crystal & symmetry & system & method & remark & result \\
\hline
Sn$_3$GeO$_8$ & Pmmm, no. 47 & - & HSE06@PBE & - & calculated largest energy gap near the Fermi level 2.612 eV; calculated E$_{LUMO}$ − E$_{HOMO}$ 2.612 eV \\
Pt4NiCu4 & I4/mmm & (001) surface, 5.5 Å film & DFT (r2SCAN) & doubtful & specific surface energy 1.97 J/m^2 \\
(0 1 0)-oriented WMo surface & Amm2, no. 38 & t$_{film}$ = 8.9 Å & DFT (r2SCAN) & - & work function Φ 4.78 eV \\
MgPd2Cu & Fm-3m & (110) surface, 8.6 Å film & DFT-LDA & doubtful: it includes the strain energy of another functional's geometry & specific surface energy 1.76 J/m^2 \\